Computed values

compound	symmetry	case	functional	remark	result
zinc-blende GaAs	F-43m	interstitial Ti, net spin 2 μB at charge +2 and 3 μB at charge +1	r²SCAN	such values missed their lab check	E(q = +2, R_eq of q = +1) − E(q = +2, R_eq of q = +2) 0.10 eV; Huang-Rhys parameter for charge state +2, from the relaxed geometry of charge state +1 6.0; 1D effective phonon energy ħΩ, charge +2, +2/+1 CCD 16 meV; E(q = +1, R_eq of q = +2) − E(q = +1, R_eq of q = +1) 0.11 eV; Huang-Rhys parameter for charge state +1, from the relaxed geometry of charge state +2 6.0; 1D effective phonon energy ħΩ, charge +1, +2/+1 CCD 17 meV
hafnium zirconium oxide HfZrO4	Pc, No. 7	tantalum atom occupying a hafnium lattice site, total magnetic moment 2 μB for q = -1 and 1 μB for q = -2	DD-r2SCAN	one charge is never the lowest (negative U); such values missed their lab check	E(q = -1, R_eq of q = -2) − E(q = -1, R_eq of q = -1) 1.68 eV; Huang-Rhys parameter for charge state -1, from the relaxed geometry of charge state -2 66; 1D effective phonon energy ħΩ, charge -1, -1/-2 CCD 22 meV; 1D effective phonon energy ħΩ, charge -2, -1/-2 CCD 23 meV
hexagonal GaN	-	sulfur–tin complex (S(N)–Sn(Ga)), spin-polarized, total moment 0 μB at charge state +2 and 1 μB at charge state +1, not the lowest-energy structure but a metastable one at charge state +2	HISS	the pair isn't bound at some charges; such values missed their lab check	E(q = +2, R_eq of q = +1) − E(q = +2, R_eq of q = +2) 1.03 eV; Huang-Rhys parameter for charge state +2, from the relaxed geometry of charge state +1 36; 1D effective phonon energy ħΩ, charge +2, +2/+1 CCD 26 meV; 1D effective phonon energy ħΩ, charge +1, +2/+1 CCD 27 meV; PL band width W(0 K) for hole capture by the +1 state 0.44 eV
C-type Y2O3	-	hafnium atom occupying an yttrium lattice site, Y site with 6 O ligands, mean bond length 2.28 Å, net spin moment 1 μB when the charge is 0 and 0 μB when it is -1, metastable geometry at charge 0	r²SCAN	from an extrapolated curve; such values missed their lab check	E(q = -1, R_eq of q = 0) − E(q = -1, R_eq of q = -1) 0.80 eV; Huang-Rhys parameter for charge state -1, from the relaxed geometry of charge state 0 31
monoclinic HfO2	-	lutetium–lutetium complex (Lu(Hf)–Lu(Hf)), total magnetic moment 1 μB for q = +1 and 0 μB for q = 0	HISS	from an extrapolated curve; such values missed their lab check	E(q = +1, R_eq of q = 0) − E(q = +1, R_eq of q = +1) 1.37 eV; Huang-Rhys parameter for charge state +1, from the relaxed geometry of charge state 0 45
diamond-cubic Ge	-	phosphorus–phosphorus complex (P(Ge)–P(Ge)), total magnetic moment 0 μB for q = +2 and 1 μB for q = +1	HSE	the pair isn't bound at some charges; such values missed their lab check	E(q = +2, R_eq of q = +1) − E(q = +2, R_eq of q = +2) 0.43 eV; Huang-Rhys parameter for charge state +2, from the relaxed geometry of charge state +1 20; 1D effective phonon energy ħΩ, charge +2, +2/+1 CCD 21 meV; 1D effective phonon energy ħΩ, charge +1, +2/+1 CCD 15 meV
monoclinic ZrO2	P2_1/c, No. 14	nitrogen atom occupying an oxygen lattice site, O site with 3 Zr ligands, mean bond length 2.09 Å, net spin moment 1 μB when the charge is +4 and 0 μB when it is +3, metastable geometry at charge +4	HISS	it has rearranged away from the named sites; one charge is never the lowest (negative U); the spin is unsure; such values missed their lab check	E(q = +4, R_eq of q = +3) − E(q = +4, R_eq of q = +4) 1.46 eV; Huang-Rhys parameter for charge state +4, from the relaxed geometry of charge state +3 29; 1D effective phonon energy ħΩ, charge +4, +4/+3 CCD 46 meV; E(q = +3, R_eq of q = +4) − E(q = +3, R_eq of q = +3) 1.43 eV; Huang-Rhys parameter for charge state +3, from the relaxed geometry of charge state +4 29; 1D effective phonon energy ħΩ, charge +3, +4/+3 CCD 44 meV
α-Al2O3	-	arsenic atom occupying an oxygen lattice site, spin-polarized, total moment 0 μB at charge state +3 and 1 μB at charge state +2, not the lowest-energy structure but a metastable one at charge state +2	HISS	it has rearranged away from the named sites; one charge is never the lowest (negative U); such values missed their lab check	E(q = +3, R_eq of q = +2) − E(q = +3, R_eq of q = +3) 2.09 eV; Huang-Rhys parameter for charge state +3, from the relaxed geometry of charge state +2 50; 1D effective phonon energy ħΩ, charge +3, +3/+2 CCD 37 meV; E(q = +2, R_eq of q = +3) − E(q = +2, R_eq of q = +2) 1.94 eV; Huang-Rhys parameter for charge state +2, from the relaxed geometry of charge state +3 53; 1D effective phonon energy ħΩ, charge +2, +3/+2 CCD 32 meV
Si2N2O	Cmc21	O on N's site, net spin 0 μB at charge -1 and 1 μB at charge -2, in a metastable form at charge -1	DD-r2SCAN	one charge is never the lowest (negative U); from an extrapolated curve; such values missed their lab check	E(q = -2, R_eq of q = -1) − E(q = -2, R_eq of q = -2) 2.22 eV; Huang-Rhys parameter for charge state -2, from the relaxed geometry of charge state -1 63
diamond cubic Si	Fd-3m	Au on Si's site next to interstitial C, net spin 0 μB at charge -1 and 1 μB at charge -2	DD-r2SCAN	the same atoms are lower as another defect; the spin is unsure; may be a broken-symmetry spin state; such values missed their lab check	E(q = -1, R_eq of q = -2) − E(q = -1, R_eq of q = -1) 0.10 eV; Huang-Rhys parameter for charge state -1, from the relaxed geometry of charge state -2 4.4; 1D effective phonon energy ħΩ, charge -1, -1/-2 CCD 21 meV; E(q = -2, R_eq of q = -1) − E(q = -2, R_eq of q = -2) 0.09 eV; Huang-Rhys parameter for charge state -2, from the relaxed geometry of charge state -1 4.2; 1D effective phonon energy ħΩ, charge -2, -1/-2 CCD 21 meV
zinc-blende BP	-	bromine atom occupying a phosphorus lattice site	r2SCAN with HSE06 band edges	unreliable, as a larger cell changes the relaxation energy greatly	structural relaxation energy after a defect of charge +2 captures an electron 0.18 eV; mean energy of the phonons coupled to electron capture by a center of charge +2 69 meV
4H-SiC	P6_3mc, No. 186	aluminum–germanium complex (Al(Si)–Ge(Si)), hexagonal–hexagonal Si site pair, spin magnetic moment per defect of 1 μB at charge 0 and 0 μB at charge -1	DD-r2SCAN	the pair isn't bound at some charges; such values missed their lab check	E(q = 0, R_eq of q = -1) − E(q = 0, R_eq of q = 0) 0.15 eV; Huang-Rhys parameter for charge state 0, from the relaxed geometry of charge state -1 2.0; 1D effective phonon energy ħΩ, charge 0, 0/-1 CCD 51 meV; E(q = -1, R_eq of q = 0) − E(q = -1, R_eq of q = -1) 0.21 eV; Huang-Rhys parameter for charge state -1, from the relaxed geometry of charge state 0 2.5; 1D effective phonon energy ħΩ, charge -1, 0/-1 CCD 65 meV